DFT results

r²SCAN run on LaPd₄Sb₂ (P4₂/mnm) finished: field gradient Vzz (La) = 3.87 ×10²¹ V/m², field gradient's asymmetry (La) = 0.84, quadrupole coupling size (La) = 19.3 MHz, highest NQR line (La) = 3.82 MHz, field gradient Vzz (Pd) = 1.86 ×10²¹ V/m², field gradient's asymmetry (Pd) = 0.79
r²SCAN run on ordered SrIn₀.₅Ga₀.₅ (P4/mmm) finished: computed band gap = 0.00 eV
r²SCAN run on Bi3O2(PO4)2 (P-1) finished: electron mass (at 10° from [101]) = 4.1 m_e, electron mass (at 22° from the normal to the ac plane) = 5.8 m_e, electron mass (at 11° from [1−1−1]) = 26 m_e
r2SCAN+rVV10 run on Y₅IrTe₄ (I4/mmm) finished: volume = 27.9 Å³/atom